Simulation summary

Crystal, Symmetry, System, Theory, Remark, Magnetic moment [Bohr magnetons per atom], experiment
NiAgB2Br8, P-3m1, -, vdW-DF-C09, -, 0.08, -
VPtSe3Te, Pm, -, rev-vdW-DF2, -, 0.15, -
Na2NiSnO4, P2/m, spins parallel, PBEsol+U, -, 0.25, -
Eu3HgSTe3, R3m, "+3% equibiaxial strain in (11-20), other strain components zero", DFT (PBEsol), -, 2.61, -
CuV2O6, P-1, "-2.4% equibiaxial strain in (001), other strain components zero", r2SCAN meta-GGA, -, 0.11, -
ordered Mn2Pd4Mg0.5Zn0.5Bi, C2/m, -, HSE06 hybrid DFT, -, 1.18, -
CeFe2In3, P6/mmm, -, r²SCAN+SOC, doubtful, 0.01, -
CrAu5, Cmmm, -, DFT (PBEsol), -, 0.70, -
FeCuSi, P6_3/mmc, -, rev-vdW-DF2, not the ground state, 0.41, -
Ni7Co, R-3m, same cell size and shape as Mn7Co, HSE06 hybrid DFT, doubtful: the cell isn't fully relaxed, 1.27, -
HfFe2O, Cmmm, spins parallel, AM05, -, 1.32, -
Li4NpO5, I4/m, -, ωB97X, -, 0.10, -
MnCoCdSi, P4mm, +3.6% biaxial strain in the (100) plane, DFT (PBEsol), -, 0.65, -
HfMoW2O10, Cm, -, r2SCAN meta-GGA, -, 0.10, -
ordered Mg0.5Zn0.5Ti2Ag, R-3m, -, HSE06 hybrid DFT, -, 0.51, -
Co3Ni5, P4/mmm, -, DFT (PBEsol), -, 1.02, -
CrNbO3, R-3c, -, DFT (PBEsol), -, 0.92, -
Ba2GdSbO6, Fm-3m, -, LC-ωPBE, -, 0.70, -
Mg6MnAs2, P-62m, under uniaxial strain of -1.5% in the [0001] direction, HSE06 hybrid DFT, -, 0.46, -
Ni3Au, P63/mmc, on the lattice of Ni3In, LDA (VWN), -, 0.39, "unstrained Ni0.75Au0.25 (alloy, Fm-3m): saturation moment per atom = 0.32 μB (quenched solid solution, from saturation magnetisation extrapolated to 0 K)"
KRuBi2O6, R3, -1.2% (0001) biaxial strain, r2SCAN meta-GGA, -, 0.29, -
Pt3Co3Ni4, P3m1, on the lattice of Fe3Co3Ni4, DFT (PBEsol), -, 0.81, -
CoCrRhSe4, Cm, all spins aligned parallel, r2SCAN meta-GGA, -, 0.57, -
Co2Pt, Cmcm, 90° spin-spiral state, r2SCAN meta-GGA, -, 0.00, -